Simulation summary

We ran PBEsol on Ba2FeTaO6 [P4/mmm] (at 6 GPa) and found that its DOS within ~0.2 eV of E_F is 0.260 states/eV per atom, its spin polarisation near the Fermi level is -39.88 % and its max. atomic spin moment m_s is 3.096 Bohr magnetons.

When SnZnO2 [P3m1] (at 12 GPa) is calculated with r²SCAN, the DOS within ~0.2 eV of E_F is 0.154 states/eV per atom, the mean Fermi velocity ⟨v_F⟩ is 4.706 10⁵ m/s and the relative enthalpy ΔH vs. the R3̄m polymorph is -48.68 meV per atom.

We ran r²SCAN on PdMnSb [F4̄3m, cubic] (in the unit cell of NiMnSb) and found that its DOS within ~0.2 eV of E_F is 0.232 states/eV per atom, its mean Fermi velocity ⟨v_F⟩ is 9.443 10⁵ m/s, its spin polarisation near the Fermi level is 55.52 % and its max. atomic spin moment m_s is 3.960 Bohr magnetons. Experimentally, unstrained PdMnSb (half-Heusler, F-43m) has an ordered moment of 3.95 μB (for Mn, spin moment only, XMCD sum rules).

We ran GFN1-xTB (tight binding) on rock-salt GeC [Fm-3m] and found that its DOS within ~0.2 eV of E_F is 0.476 states/eV per atom, its mean Fermi velocity ⟨v_F⟩ is 5.471 10⁵ m/s and its relative total energy (P3m1 phase taken as zero) is 959.4 meV per atom.